DFT results

Task: estimate the r2SCAN result for AlN (F-43m) (in tension along [100], other stresses relaxed).
Answer: true tensile stress σ at ε = 15% 41.3 GPa, true tensile stress σ at ε = 17.5% 49.1 GPa and true tensile stress σ at ε = 20% 56.7 GPa

Task: estimate the transition-state theory with Eckart tunneling on ωB97M-V//ωB97X-D3(BJ) result for the gas-phase ligand exchange TiBr4 + Ga(CH3)3 → Ti(CH3)Br3 + Ga(CH3)2Br (remark: not checked against measurements).
Answer: log10(k∞/k_coll) at 100 °C -7.9, log10(k∞/k_coll) at 200 °C -7.5, log10(k∞/k_coll) at 300 °C -7.3 and log10(k∞/k_coll) at 400 °C -7.0

Task: estimate the ωB97X-D3(BJ) result for the vapor-phase ligand metathesis of ReCl₅ with SiH₂Cl₂ giving ReHCl₄ and SiHCl₃.
Answer: ΔSr(T = 298 K, P = 1 bar) 13.8 J/(mol K) and zero-point energy difference (products minus reactants) 0.0 kJ/mol

Q: What does r2SCAN-D4/SMD//B3LYP-D4 give for the aqueous reaction H15FSi10 (SMILES F[Si]12[SiH2][SiH]3[SiH2][SiH]([SiH2][SiH]([SiH2]3)[SiH2]1)[SiH2]2) + HOCl → HCl + H15FOSi10 (SMILES F[Si]12O[SiH2][SiH]3[SiH2][SiH]([SiH2][SiH]([SiH2]3)[SiH2]1)[SiH2]2) (undissociated molecules at 1 mol/L in pure water, no explicit solvent) (remark: checked against only a few measurements)?
A: The reaction free energy at 25 °C is -407.2 kJ/mol.

Task: estimate the r2SCAN result for Al on B's site next to C on N's site in h-BN (P63/mmc) (at the measured lattice, charge +1, atom: C with 2 B at 1.50 Å and 1 Al at 1.91 Å, part of the defect).
Answer: ground-state Bader charge of C -1.73 e

Q: What does PBEsol give for the band of the O-H stretch of weakly hydrogen-bonded OH bonded to two Al (2 modes per cell) at the reacting site before the step O-H* + O-HfCl3* → (O)2HfCl2* + HCl (earlier: HfCl4 binds at O-H and loses Cl as HCl) on OH-terminated α-Al₂O₃(0001) with 15.3 bridging OH nm⁻² (1.4 nm² cell) (remark: not checked against measurements)?
A: The IR intensity per cell with the field normal to the surface is 220 km/mol.

Q: What does LAK with a full core hole on r2SCAN geometries give for an O atom (neighbours Ga at 1.87 Å (which has 4 O), Zn at 1.96 Å (4 O), Zn at 2.02 Å (4 O), Zn at 2.07 Å (4 O)) in low-density a-InGaZnO₄ (ρ = 5.53 g/cm³) (defect-free, quenched sample 7, 1 eV broadening, energy scale calibrated to ZnO's measured peak) (remark: not checked against measurements; a learned potential made the glass)?
A: The O K-edge absorption intensity at the top of peak 1 of 2 (as a cross section) is 1.24 Mb and the σ_abs at O K-edge peak 2 of 2 is 0.42 Mb.

Q: What does PBEsol give for the band of the umbrella of CH3 bonded to Si (3 modes per cell) at the reacting site before the step O-SiMe3* + AlMe3 → O-AlMe2* + SiMe4 (earlier: SiMe3(NMe2) binds at O-H and loses NMe2 as HNMe2) on α-cristobalite SiO₂(101) slab bearing 4.9 single silanols (≡Si-OH) per square nanometer of surface (1.6 nm² cell) (remark: not checked against measurements; rough, from few k-points)?
A: The infrared band strength per cell, summed over the two in-plane axes is 99 km/mol.

Task: estimate the rev-vdW-DF2 result for the reaction Co(acac)2* → Co(acac)* + acac* on Al/Co-terminated CoAl(110) (acac: acetylacetonate) (remark: this method missed its lab check; the program warned about an electronic state).
Answer: Ea from the adsorbed reactant 1.42 eV

Task: estimate the rev-vdW-DF2 result for CH₃O on Rh(111) + 2.5 Me-amd/nm² precoverage (1.57 nm² cell, Me-amd: N,N'-dimethylacetamidinate) (remark: this method missed its lab check on clean surfaces; the clean surface's cell may differ in width).
Answer: change in E_ads with respect to the pristine surface (positive = less strongly bound) 0.09 eV

Task: estimate the r2SCAN+rVV10 result for a shorted capacitor of polar (Pca21) ZrO2 (001) between CoAl(110) electrodes (8 cation planes thick, CsCl-type CoAl strained to fit the film, abrupt single-domain model, polarization counted from cubic fluorite, polarized from bottom to top, with one O moved from the film's outermost layer into the electrode at the top interface, one per 80 Å², neutral cell) (remark: not checked against measurements; the electrode is strained by up to 6.5%).
Answer: distance between the vacant site and its nearest Zr neighbour in the relaxed structure 1.79 Å, distance between the vacant site and its nearest O neighbour in the relaxed structure 1.72 Å, distance between the vacant site and its nearest Al neighbour in the relaxed structure 2.53 Å, shortest O–Co separation of the relocated O after relaxation 1.93 Å and shortest O–Al separation of the relocated O after relaxation 1.89 Å

Q: What does RPBE//r2SCAN+rVV10 give for the etch reaction AlF3(s) + 2 CF3COOH(g) → AlF(CF3COO)2(g) + 2 HF(g) of bulk AlF3 (R-3c) (remark: only r2SCAN+rVV10 has a lab check's verdict)?
A: The overall ΔE per removed atom is 2.04 eV.